1. Hf12TiAl3 (P4/mmm), neutral Ar interstitial, 32-atom cell: TM DOS near E_F (about ±0.4 eV) 0.950 states/eV per atom
2. monoclinic LaScO3 (P2_1/m, No. 11), (001)-oriented surface, 12.8 Å film: HSE06 average nearest-neighbor distance 2.088 Å, separation of the film's two opposite outermost atomic planes 10.94 Å, shortest interatomic distance 1.983 Å
3. monoclinic SrN (C2/m, No. 12), (001)-oriented surface, 19.9 Å film: r²SCAN specific surface energy 0.58 J/m^2
4. trigonal Cs3Bi2Cl9 (P321, No. 150), (0001)-oriented surface, 9.4 Å film: LDA VBM depth below vacuum 6.59 eV
5. Sr2NiH5 (I4mm), (100) surface, 5.2 Å film: optB88-vdW electron work function 1.75 eV
6. trigonal LiTl2GaF6 (P-3m1, No. 164), (11-20)-oriented surface, 11.7 Å film: LDA (remark: doubtful: it includes the strain energy of another functional's geometry) specific surface energy 0.21 J/m^2
7. 1T-SiTe2, aluminum at the silicon position (Al_Si), 11.1% Al: HSEsol (remark: doubtful) DOS near E_F (about ±0.4 eV) 0.289 states/eV per atom
8. Ag4CuIn3 (P3m1), (11-20) surface, 6.1 Å film: HSE06 (remark: doubtful: it includes the strain energy of another functional's geometry) specific surface energy 0.59 J/m^2
9. tetragonal ZrSnSe4 (I-4, No. 82), gallium at the tin position (Ga_Sn), 1 in 5: r²SCAN lattice parameter a 5.954 Å, lattice constant c 10.86 Å, average distance from the impurity site to the 4 nearest atoms 2.419 Å, relative change in volume per atom -2.651 %
10. Cs2MnF2Cl4 (I4/mmm), neutral F vacancy, 36-atom cell: r²SCAN average outward displacement of the defect's nearest neighbors 0.167 Å, largest displacement of a host atom 0.289 Å
11. orthorhombic Mg3MnO4 (Cmmm, No. 65), neutral manganese vacancy (V_Mn), 32-atom cell: r²SCAN net spin magnetization integrated over the cell 5 Bohr magnetons, maximum local spin moment 4.320 Bohr magnetons
12. trigonal NbMo2 (P-3m1, No. 164), (10-10)-oriented surface, 11.6 Å film: PBEsol DOS near E_F (about ±0.2 eV) 0.771 states/eV per atom
13. orthorhombic Pb5S2SeTe2 (Imm2, No. 44), (010)-oriented surface, 12.4 Å film: PBEsol specific surface energy 0.17 J/m^2
14. tetrataenite (NiFe), chromium at the iron position (Cr_Fe), 1 in 16: r²SCAN (remark: doubtful) lattice parameter a 2.510 Å, lattice constant c 3.553 Å, average distance from the impurity site to the 12 nearest atoms 2.513 Å, relative change in volume per atom 0.306 %
15. rhombohedral VMn3Te8 (R-3m, No. 166), freestanding sheet, 2 layers: r2SCAN+rVV10 DOS near E_F (about ±0.2 eV) 0.404 states/eV per atom, spin polarization P close to the Fermi level 70.59 %, maximum local spin moment 3.631 Bohr magnetons
16. BeCd2Zn5Te8 (R3m), neutral Te-on-Cd antisite (site 2 of 2), 48-atom cell, from the pure elements: MACE-MPA-0 (machine-learned potential) formation enthalpy 2.06 eV
17. monoclinic MgZn3SSe3 (Cm, No. 8), gold at the magnesium position (Au_Mg), 1 in 4: r²SCAN energy of substitution 4.04 eV
18. Sn2AsTe (P-3m1), Se substituting for Te (site 2 of 2), 1 in 9: r²SCAN lattice parameter a 4.203 Å, lattice constant c 21.59 Å, average distance from the impurity site to the 6 nearest atoms 3.103 Å, relative change in volume per atom -0.630 %
19. Ta2Ru5Co (P4/mmm): LDA theoretical band gap E_g 0.00 eV
20. hexagonal YPd2Sb (P6_3/mmc, No. 194), (10-10)-oriented surface, 11.7 Å film: r²SCAN specific surface energy 1.38 J/m^2
21. Co5Cu2 (Immm), (100) surface, 4.9 Å film: SevenNet-0 (machine-learned potential) specific surface energy 2.28 J/m^2
22. trigonal HfZrN (P3m1, No. 156), (11-20)-oriented surface, 8.1 Å film: PET-OMat-S (machine-learned potential) specific surface energy 1.92 J/m^2
23. tetragonal YNiCuSi2 (I-4m2, No. 119), (100)-oriented surface, 9.8 Å film: LDA DOS near E_F (about ±0.2 eV) 0.592 states/eV per atom
24. monoclinic SnGe11 (Pm, No. 6), neutral germanium vacancy (V_Ge) (site 9 of 11), 24-atom cell, Sn-rich: PBEsol formation enthalpy 1.83 eV
25. rhombohedral ordered Sn0.5Ge0.5 (R3m, No. 160), neutral tin vacancy (V_Sn) (site 5 of 7), 42-atom cell: r²SCAN average outward displacement of the defect's nearest neighbors -0.685 Å, largest displacement of a host atom 2.413 Å
26. trigonal TaCo2NiSi5 (P3m1, No. 156): r²SCAN DOS near E_F (about ±0.2 eV) 0.194 states/eV per atom
27. Sr3Bi2 (P-3m1): PBEsol E_form -0.91 eV per atom
28. Pd8Cu, (110) film, about 12 Å thick ({100} on the underlying cubic axes), with Ni for the outermost Pd: PBEsol electron work function 4.84 eV
29. orthorhombic V2Ni3 (Cmcm, No. 63), (001)-oriented surface, 4.1 Å film: PBEsol+SOC DOS near E_F (about ±0.2 eV) 1.441 states/eV per atom, maximum local spin moment 0.351 Bohr magnetons, maximum absolute site-resolved orbital moment m_orb 0.003 Bohr magnetons
30. monoclinic MgBrAt (C2/m, No. 12), freestanding sheet, 1 layer: optPBE-vdW (remark: doubtful: it includes the strain energy of another functional's geometry) E_form -1.37 eV per atom
31. monoclinic AuCu2NiSn2 (C2/m, No. 12), (100)-oriented surface, 13.0 Å film: vdW-DF2 (remark: doubtful: it includes the strain energy of another functional's geometry) specific surface energy 0.32 J/m^2
32. rhombohedral ordered W0.875Mo0.125 (R-3m, No. 166), tantalum at the molybdenum position (Ta_Mo), 1 in 4: LAK (remark: doubtful: it includes the strain energy of another functional's geometry) energy of substitution -0.54 eV